Computed values

formula  space group  system  method  remark  result
Ti-O bond breaking by HCl(aq) in TiO2 modeled as a TiF3-OTi(OH)3 cluster  -  route starting with metal binding of the new group, in 1 M pre-associated etchant with 3 extra explicit solvent waters  B3LYP-D4/C-PCM  this method missed its lab check; the metal has fewer neighbors than in many solids, so may react far more easily than its film; the metal may hold too few waters; ωB97M-V's barriers on metals are below measured ones; forms with a further bridge, which can be much lower, were left out  Gibbs energy rise at 25 °C (between the two points that set ωB97M-V's barrier) 57.3 kJ/mol
alpha-alumina  -  palladium dopant on an aluminum site, q = +1, defect density 1×10²⁰ cm⁻³, without phonon-carrier scattering, orientational average  r²SCAN + T-matrix and Boltzmann transport  this method missed its lab check on dopants that give free carriers; the defect's scattering is probably a little low  lattice thermal conductivity at 200 K 51.8 W/(m K); lattice thermal conductivity at 400 K 22.8 W/(m K); lattice thermal conductivity at 600 K 15.4 W/(m K)
methyl-terminated amorphous SiO2 with residual OH (2.8 Si-CH3 and 1.4 OH per nm²), a model of SiOCH  -  reaction toluidine → C7H8N* + H* (by N-H scission, opening one of the surface's Si-O bonds; toluidine = p-toluidine), 1.45 nm² supercell, gas pressure 10 Pa  transition-state theory on ωB97M-V//r²SCAN+rVV10  r2SCAN+rVV10 missed its lab check on sticking probabilities; one patch of a glass that a learned potential made; the product can fall back, so it assumes a further step that takes 1 s; the slab may have a lower form; with estimated vibrations  log10 of the net rate per site in s⁻¹, ignoring competing reactions (150 °C) -19.4; log10 of the net rate per site in s⁻¹, ignoring competing reactions (250 °C) -18.6; log10 of the net rate per site in s⁻¹, ignoring competing reactions (350 °C) -18.0; log10 of the net rate per site in s⁻¹, ignoring competing reactions (450 °C) -17.6
AlAu2Zr3  No. 227  structure optimized with r2SCAN  r²SCAN + SOC + Boltzmann transport with a constant mean free path  the same calculation in r2SCAN missed its lab check  ordinary weak-field Hall coefficient at 295 K (negative if electron-like) 7.29 ×10⁻¹⁰ m³/C
gas-phase conversion of MoO2Br2 to MoO2(SiHCl2)Br via silylation by SiH2Cl2 with release of HBr  -  -  PBE0-D3(BJ)//ωB97X-D3(BJ)  not checked against measurements  activation enthalpy at 298 K (from separated reactants, singlet path) 147.5 kJ/mol
single Mn atom on unsupported 1H-phase WSe2 monolayer with one W atom removed  -  adatom arriving from the upper side, at its relaxed position, 80-atom periodic layer  r²SCAN+rVV10  -  highest filled level relative to the vacuum (on the atom's side) -4.72 eV; lowest empty level relative to the vacuum (on the atom's side) -4.39 eV
isolated neutral Mg–I diatomic system  -  lowest state found, referenced to the free atoms  scalar-relativistic LDA  not checked against measurements  interaction energy (0.2 Å apart) 11123.2 eV; interaction energy (0.25 Å apart) 6859.1 eV; interaction energy (0.3 Å apart) 4566.0 eV; interaction energy (0.35 Å apart) 3178.9 eV; interaction energy (0.4 Å apart) 2249.7 eV; interaction energy (0.45 Å apart) 1626.1 eV
the reactant complex of the gas-phase oxidative addition Ru(cymene) + SiH2Cl2 → Ru(SiH2Cl)(cymene)Cl  -  triplet; cymene: p-cymene  PBE0-D3(BJ)//ωB97X-D3(BJ) (ωB97X-V for some structures)  not checked against measurements  enthalpy at 298 K relative to the separated reactants -20.3 kJ/mol
β-silicon nitride  No. 176  gold dopant on a silicon site, charge 0, spin 1/2, about C1 symmetry, nucleus: Si with 4 N at 1.69 to 1.74 Å, 1.69 Å from the atom with the most spin, the higher in isotropic coupling's size of 2 such  PBEsol on HSE06 geometries  the ground state is unsure; the isotropic part lacks core polarization  isotropic ²⁹Si hyperfine coupling a 9.41 MHz; axial ²⁹Si hyperfine coupling b (A∥ = a + 2b) -1.04 MHz
gas-phase reaction e + IrF2Cl → IrF2 + Cl⁺ + 2e  -  -  PBE0-D3(BJ)//ωB97X-D3(BJ)  not checked against measurements  thermochemical threshold energy at 0 K 15.58 eV
polar orthorhombic (Pca21) HfO2 with Ce on 12.5% of the cation sites  -  fully relaxed, single Hf28Ce4O64 SQS  DFT-LDA  not checked against measurements  mean optical permittivity 5.52
Ge(001)-(2×1)-H surface with the in-plane lattice strained +1.5% from its unstrained value  -  reaction H* + H* → H2(g) (recombinative desorption) with one atom from each of two neighbouring top atoms that aren't dimerised (GeH-H and GeH-H), 2.64 nm² surface cell  HSE06-D3(BJ)//r²SCAN+rVV10 with a ωB97M-V cluster correction  not checked against measurements  reaction energy (to the separated products) 0.08 eV; reaction energy (to the adsorbed products, before desorption) 0.06 eV; desorption energy of the gaseous product 0.02 eV
diamond cubic Si  Fd-3m  Ge on Si's site next to a vacancy of Si, net spin 0 μB at charge 0 and 1 μB at charge -1, in a metastable form at charge -1  r2SCAN meta-GGA  the spin is unsure; the carrier changes its orbital on the way; such barriers missed their lab check, and real ones can be far lower  Marcus capture barrier (electron capture at charge 0) 0.03 eV; Marcus capture barrier (hole capture at charge -1) 0.29 eV
surface reaction NbCl2* + H* → NbCl* + HCl* on the Si-terminated NbSi2(10-12) surface  -  -  RPBE//rev-vdW-DF2  the surface itself rearranges  activation barrier from the separately adsorbed reactants 0.98 eV
the reaction C2H2* → CHC* + H* on Si-terminated Mo5Si3(110)  -  -  rev-vdW-DF2  -  C-H distance in the transition state (breaking bond) 1.54 Å; magnitude of the transition state's imaginary frequency (rigid slab) 994 cm-1; net Bader charge on the adsorbate in the transition state -1.44 e; zero-point correction to the forward barrier -0.20 eV
gas-phase reaction PbF → Pb + F  -  -  a collision-limit estimate on PBE0-D3(BJ)  not checked against measurements; spin-orbit coupling is treated only roughly  log10 of an upper bound on the high-pressure rate constant in s⁻¹ (200 °C) -27.7; log10 of an upper bound on the high-pressure rate constant in s⁻¹ (300 °C) -20.4; log10 of an upper bound on the high-pressure rate constant in s⁻¹ (400 °C) -15.2
gaseous Hf(NCO)2⁻  -  doublet, anion of: bis(isocyanato)hafnium  ωB97X-D3(BJ)  -  Hf-N distance (center to ligand) 2.132 Å; N-Hf-N angle 180 degrees
bare monoclinic ZrO2(-111)  -  surface Zr atom (bonded to 6 O, and to Cl of the adsorbate; 1.2 Å below the adsorbate-free surface's top heavy atom; one of 4 alike) beside the adsorbed product of the step HfCl4 → HfCl3* + Cl*, coverage 0.75 per nm²  r²SCAN on r²SCAN+rVV10 geometries  the product may have lower forms  Bader charge of Zr (ground state) 2.62 e; Bader charge of Zr (with the core hole, counting its charge) 2.65 e; range of the initial-state Zr 3d5/2 shifts over the like atoms (highest less lowest) 0.36 eV
pristine W(110)  -  reaction MoF6 → MoF6* (between the inhibitors) at a full inhibitor layer of acetylacetone (enol) (bound by Hacac → C5H7O2* + ½ H2; 2.7 per nm²), 1.48 nm² supercell  optB88-vdW//r²SCAN+rVV10  not checked against measurements; the adsorbed precursor is ionized, so this holds only at about one per cell; the inhibitors move aside, over an unknown barrier; the top may be a constrained point on the way into the layer  activation barrier (from the adsorbed state) 0.75 eV
scandium and niobium co-doped tetragonal-phase HfO2 (P42/nmc), at 12.5% and 12.5% of cation sites, respectively  -  fully relaxed, single Hf24Sc4Nb4O64 SQS  DFT-LDA  the same calculation in r2SCAN+rVV10 missed its lab check  energy relative to the polar Pca21 phase 56.8 meV per formula unit
the gas-phase dissociative ionization e⁻ + Ru(EtCp)Et(CO)2 → Ru(EtCp)Et(CO)⁺ + CO + 2 e⁻  -  -  r²SCAN-D4//ωB97X-D3(BJ)  not checked against measurements  thermochemical threshold energy at 0 K 8.65 eV
the reaction SiF3CH3* → SiF2CH3* + F* on Si-terminated Mo3Si(110)  -  -  r²SCAN+rVV10//rev-vdW-DF2  not checked against measurements  reaction energy (each species adsorbed separately) 0.10 eV
an isolated pair of neutral Cl and Zn atoms  -  lowest electronic state found, positive if the Zn end is positive  scalar-relativistic r²SCAN  -  dipole moment (0.5 Å apart) -2.85 D; dipole moment (0.6 Å apart) -4.03 D; dipole moment (0.7 Å apart) -0.01 D; dipole moment (0.8 Å apart) -0.49 D; dipole moment (0.9 Å apart) -0.49 D; dipole moment (1 Å apart) -0.44 D
CH3NHCH on Al/Co-terminated CoAl(110)  -  -  rev-vdW-DF2  some starts fell apart, so it may be short-lived  shortest bond from adsorbate C to surface Co 1.90 Å; shortest bond from adsorbate C to surface Al 2.25 Å; shortest bond from adsorbate N to surface Co 2.02 Å; longest C-H bond length within the adsorbate 1.12 Å; longest C-N bond length within the adsorbate 1.48 Å; N-H bond length within the adsorbate 1.03 Å
reaction Ta(N(CH3)2)5(g) + 4 [Al(CH3)2Cl]2(g) + 2 H2(g) → Al3Ta(s) + Al(CH3)3(g) + 4 Al(CH3)Cl2(g) + 5 CH3NCH2(g) + 9 CH4(g)  -  -  ωB97M-V with measured sublimation enthalpies and rev-vdW-DF2's formation energy of the solid  this method missed its lab check  reaction enthalpy at 298 K 5.99 eV
Fe-doped monoclinic ZrO2 (P21/c) with Fe on 6.25% of cation sites and charge-compensating vacancies on 1.56% of O sites  -  fully relaxed, single Zr30Fe2O63 SQS  DFT-LDA  not checked against measurements  energy relative to the polar Pca21 phase -40.4 meV per formula unit
4H-SiC  P63mc  interstitial W, 4H polytype, charge +1, spin 1/2, about C3v symmetry, nucleus: Si with 4 C at 1.83 to 1.88 Å, 3.99 Å from the atom with the most spin, mean of 3 alike  HSE06 hybrid DFT  the isotropic part lacks core polarization  principal ²⁹Si hyperfine value (smallest in size) 3.14 MHz; principal ²⁹Si hyperfine value (middle in size) 4.19 MHz; principal ²⁹Si hyperfine value (largest in size) 4.74 MHz
the gas-phase dissociative ionization e⁻ + TaMe4 → TaMe3⁺ + CH3 + 2 e⁻  -  -  B2GP-PLYP-D3(BJ)//ωB97X-D3(BJ)  not checked against measurements; a structure keeps a stray imaginary mode  thermochemical threshold energy at 0 K 9.16 eV
single Al-for-Ru substitution in the uppermost atomic plane of Ru(0001)  -  -  rev-vdW-DF2  this method missed its lab check on pure metals  substitution energy (Al taken from solid Al, Ru returned to solid Ru) -1.72 eV; segregation energy (from the like site 4.2 Å deep, negative if this site is favored) -1.16 eV
SiH2Cl2 adsorbate on bixbyite In2O3(111) bearing 3.4 bridging F per nm² from fluorination  -  molecular adsorption, coverage 0.56 nm⁻²  ωB97M-V//r²SCAN+rVV10  not checked against measurements; partly dissociated, with a bond stretched by over 18%; at best metastable, as a reacted form is lower in r2SCAN+rVV10; a bond of the surface opens  adsorption energy (negative if bound) -1.47 eV
gaseous Ru(chd)(CO)3  -  chd: 1,3-cyclohexadiene  ωB97M-V//PBE0-D3(BJ)  -  ground-state spin multiplicity 1
gas-phase dissociation nPrSH → CH3CH2CHSH + H  -  parent molecule: 1-propanethiol  CCSD(T)//ωB97X-D3(BJ)  not checked against measurements  bond dissociation energy at 0 K 3.98 eV